Ag₂Au₃ (space group I4/mmm); DFT (r2SCAN); maximum phonon energy: 20 meV
DyAl (space group Pbcm); DFT (r2SCAN); maximum phonon energy: 43 meV
Y4Ru3Zn (space group P4/mmm); DFT (r2SCAN); maximum phonon energy: 28 meV
ditantalum carbide (space group Pnnm); PBEsol + spin-orbit coupling; maximum phonon energy: 92 meV
antimonselite (antimony(III) selenide), hole carriers; PBEsol on HSE06 bands + spin-orbit coupling; maximum phonon energy: 28 meV
Mg3PtAu2 (space group P4/mmm); DFT (r2SCAN); maximum phonon energy: 38 meV
SrRh₄As₂ (space group P4₂/mnm); DFT (r2SCAN); maximum phonon energy: 30 meV
lithium niobite (LiNbO₂), hole carriers; PBEsol on HSE06 bands; maximum phonon energy: 87 meV
HfSe3 (space group P21/m), holes; PBEsol on HSE06 bands + spin-orbit coupling; maximum phonon energy: 38 meV
ErNi4Cd (space group F-43m); DFT (r2SCAN); maximum phonon energy: 38 meV
NaZn13-type BaCu₁₃; DFT (r2SCAN); maximum phonon energy: 32 meV
Hf₂V₃Ir (space group R3̄m); DFT (r2SCAN); maximum phonon energy: 44 meV